Formula	Space group	Case	Theory	Remark	Result
Co2CuAl2	R-3m	neutral Al vacancy, 35-atom cell, from the pure elements	SOGGA11	doubtful: it includes the strain energy of another functional's geometry	defect formation enthalpy ΔHf 0.46 eV
MnMoV2	-	(110) film, approximately 8 Å thick	DFT (PBEsol)	-	work function 4.78 eV
Ni2Ca	P63/mmc, No. 194	neutral C interstitial (C(i)), simulation box of 36 atoms	r2SCAN meta-GGA	doubtful: the average over energy may be far from the value at the Fermi level itself, and can even change the other way	DOS near EF (about ±0.4 eV) 0.794 states/eV per atom
AlPtLi2 (110) surface	F-43m, No. 216	thickness t = 10.6 Å	r2SCAN meta-GGA	-	work function 3.79 eV